Computed values

When dimolybdenum nitride (100) (I4_1/amd)/lithium phosphide (10-10) (P6_3/mmc) is calculated with r2SCAN+rVV10 (remark: this method failed a lab check: work of separation), the work of separation is 1.35 J/m².
When F-43m ScPtSb(110) on P63/mmc BN(0001) is calculated with r2SCAN+rVV10 with HSE06 band edges, the valence offset (film less substrate) is 3.18 eV and the conduction offset (film less substrate) is -1.56 eV.
We ran r2SCAN+rVV10 with HSE06 band edges on a barium bismuthate (111) (C2/m)/magnesium oxide (100) (Fm-3m) heterostructure and found that its valence offset (film less substrate) is 1.14 eV and its conduction offset (film less substrate) is -4.97 eV.
We ran r2SCAN on the YNi3/gallium nitride (0001) interface and found that its interface energy is 1.03 J/m².
We ran r2SCAN+rVV10 on Ba2Nb5O9(001) (P4/mmm)/Al5C3N(0001) (P6_3/mmc) and found that its shortest distance across is 2.00 Å and its interface dipole is -0.66 eV.
When a Ba2PCl(10-14) (R-3m)/palladium sulfide (001) (P4_2/m) heterostructure is calculated with r2SCAN+rVV10 with HSE06 band edges, the valence offset (film less substrate) is 0.54 eV and the conduction offset (film less substrate) is 1.47 eV.
We ran r2SCAN+rVV10 with HSE06 band edges on a hafnium nitride (100) (Fm-3m)/boron nitride (0001) (P6_3/mmc) stack (remark: this method failed a lab check: a barrier's change between two metals on one substrate) and found that its electron barrier is 0.73 eV and its hole barrier is 4.78 eV.
When Pm-3m RuAl(100) on Fddd Sc2Se3(111) is calculated with r2SCAN+rVV10 with HSE06 band edges (remark: this method failed a lab check: a barrier's change between two metals on one substrate), the electron barrier is 0.26 eV and the hole barrier is 0.99 eV.
When titanium nitride (001) on a Ti-terminated calcium titanate (010) (orthorhombic perovskite structure) substrate is calculated with r2SCAN+rVV10 (remark: this method failed a lab check: a work of adhesion's change between two substrates), the work of separation is 1.37 J/m², the work of adhesion (at most twice the metal's surface energy) is 1.37 J/m² and the contact angle is 103 degrees.
When antimony(0001) on a germanium dioxide (101) (rutile structure) substrate is calculated with r2SCAN+rVV10, the spacing is 2.85 Å.
When Rh(001) on WO3(−101) (monoclinic tungsten trioxide structure) is calculated with r2SCAN+rVV10 with HSE06 band edges, the electron barrier is 0.07 eV.
When an In0.125Al0.625Ga0.25N/gallium nitride heterostructure on a (0001) GaN substrate is calculated with HSE06+SOC, the electron barrier from the first layer into the second is -0.333 eV, the calculated first layer's gap is 3.817 eV and the calculated second layer's gap is 3.223 eV.
We ran r2SCAN with HSE06 band edges on the ScCu2Ga/CdZnTe2(001) interface (remark: this method failed its lab check) and found that its electron barrier is 0.52 eV and its hole barrier is 0.96 eV.
We ran dielectric-dependent PBE0 on the 4H-SiC–a-Ge0.7Ga0.3O1.85 interface (remark: a learned potential made the glass) and found that its calculated insulator gap is 6.133 eV.
We ran r2SCAN+rVV10 with HSE06 band edges on a silicon diselenide (100) (Ibam)/AlGa3N4(010) (Cm) [wurtzite (11-20)] heterostructure and found that its valence offset (film less substrate) is -0.18 eV and its conduction offset (film less substrate) is -1.26 eV.
We ran r2SCAN+rVV10 on Co2FeSi(110) (Fm-3m)/Cu3VS4(110) (P-43m) and found that its shortest distance across is 2.26 Å and its interface dipole is 0.95 eV.
When tantalum diboride (10-12) (P6/mmm)/magnesium ditelluride (100) (Pa-3) is calculated with r2SCAN+rVV10, the shortest distance across is 2.53 Å and the interface dipole is -0.43 eV.
We ran r2SCAN with HSE06's opening on a-SiO2/largely crystalline HfO2 with a mixed HoO_x–NbO_x layer (75% Ho, 25% Nb) (remark: a learned potential made the glass; 4f levels left out) and found that its calculated slab gap is 4.532 eV.
When an aluminum arsenide (110) (F-43m)/indium phosphide (110) (F-43m) heterostructure is calculated with r2SCAN+rVV10 with dielectric-dependent hybrid r2SCAN band edges, the valence offset (film less substrate) is -0.26 eV.
When Fm-3m Rb2PbCl6(110) on F-43m InAs(110) is calculated with r2SCAN+rVV10 with HSE06 band edges, the valence offset (film less substrate) is -2.31 eV and the conduction offset (film less substrate) is -0.32 eV.
When cobalt(0001) (P6_3/mmc)/magnesium titanate (0001) (R-3) is calculated with r2SCAN+rVV10 (remark: this method failed a lab check: work of separation), the work of separation is 0.84 J/m².
When WP2 on 3C-SiC(110) is calculated with r2SCAN with HSE06 band edges (remark: this method failed its lab check), the electron barrier is 0.28 eV and the hole barrier is 1.94 eV.
When palladium silicide (11-21) (P-62m)/scandium monosulfide (100) (Fm-3m) is calculated with r2SCAN+rVV10, the work of separation is 1.62 J/m², the shortest distance across is 2.61 Å and the contact potential is 2.29 eV.
We ran r2SCAN on amorphous Dy0.7Mg0.3O1.35 on GaN (remark: a learned potential made the glass) and found that its insulator density is 7.067 g/cm³ and its insulator's optical permittivity is 3.614.
We ran r2SCAN+rVV10 with HSE06 band edges on a cobalt(100) (Fm-3m)/copper aluminum diselenide (103) (I-42d) stack (remark: this method failed a lab check: a barrier's change between two metals on one substrate) and found that its electron barrier is 1.08 eV and its hole barrier is 1.23 eV.
When magnesium silicon arsenide (101) (I-42d)/silver aluminum selenide (101) (I-42d), fit 3 is calculated with r2SCAN+rVV10, the work of separation is 1.05 J/m², the shortest distance across is 2.51 Å and the interface dipole is -0.98 eV.
We ran r2SCAN+rVV10 with HSE06 band edges on a platinum(100) (Fm-3m)/palladium sulfide (001) (P4_2/m) stack (remark: this method failed a lab check: a barrier's change between two metals on one substrate) and found that its electron barrier is -0.08 eV and its hole barrier is 0.96 eV.
We ran r2SCAN+rVV10 on the hafnium ditelluride/single-layer tungsten diselenide junction and found that its unrelaxed work of separation is 0.265 J/m², its spacing is 3.612 Å, its work function of the contact is 4.879 eV and its change of vacuum level on adding the sheet is -0.055 eV.
When a germanium/Si1−xGex (x = 0.15625) heterostructure on a (001) Si0.25Ge0.75 substrate is calculated with HSE06+SOC, the electron barrier from the first layer into the second is -0.602 eV, the hole barrier from the first layer into the second is 0.576 eV, the calculated first layer's gap is 0.704 eV and the calculated second layer's gap is 0.678 eV.
We ran r2SCAN+rVV10 on Ni(001) on Ta2O5(111) (B-type pentoxide structure) and found that its spacing is 1.43 Å.
We ran HSE06+SOC on a Si1−xGex (x = 0.34375)/Si0.78125Ge0.15625Sn0.0625 heterostructure on a (001) Si0.5Ge0.5 substrate and found that its electron barrier from the first layer into the second is -0.022 eV, its hole barrier from the first layer into the second is 0.021 eV, its calculated first layer's gap is 0.916 eV and its calculated second layer's gap is 0.915 eV.
We ran r2SCAN+rVV10 on P-3m1 SnSe2(0001) on Fm-3m MgSe(100) and found that its work of separation is 0.27 J/m², its shortest distance across is 3.29 Å and its interface dipole is 0.03 eV.